compound; symmetry; system; method; remark; result
Ga3V2Ti; Cmmm; -; DFT-r2SCAN; -; density of states within about 0.2 eV of the Fermi level 0.484 states/eV per atom
L12-ordered Pt3Co; -; +3% biaxial strain in the (001) plane; DFT-r2SCAN; doubtful; "density of states within about 0.2 eV of the Fermi level 0.800 states/eV per atom; mean Fermi velocity 4.023 10⁵ m/s; spin polarisation near the Fermi level -11.35 %; energy relative to the unstrained cell 22.34 meV/atom; mean in-plane stress, positive in tension 7.543 GPa"
PtPdCd2Ca; Cmcm; on the lattice of CaMg2PdPt; DFT-HSE06; -; density of states within about 0.2 eV of the Fermi level 0.280 states/eV per atom
rock salt vanadium(IV) carbide; -; +2.25% shear strain between [110] and [001]; rVV10; -; "density of states within about 0.2 eV of the Fermi level 0.594 states/eV per atom; mean Fermi velocity 4.469 10⁵ m/s; energy relative to the unstrained cell 2.613 meV/atom; shear stress 4.107 GPa"
Mo3TiN4; P-6m2; -; DFT (LDA); -; density of states within about 0.2 eV of the Fermi level 0.450 states/eV per atom
Al2Ag2Mg; C2/m; -; DFT (LDA); -; density of states within about 0.2 eV of the Fermi level 0.264 states/eV per atom
Sc2Ba2P2O; I4/mmm; -; DFT-r2SCAN; -; "density of states within about 0.2 eV of the Fermi level 0.560 states/eV per atom; shear modulus (Hill average) 20.54 GPa; Young's modulus (Hill average) 51.75 GPa; elastic constant C11 131.8 GPa; elastic constant C12 30.31 GPa; elastic constant C13 10.90 GPa"
vanadium aluminium carbide MAX phase; -; -2% uniaxial strain along [11-20]; DFT-PBEsol; -; "density of states within about 0.2 eV of the Fermi level 0.545 states/eV per atom; energy relative to the unstrained cell 5.015 meV/atom; uniaxial stress, positive in tension -6.755 GPa"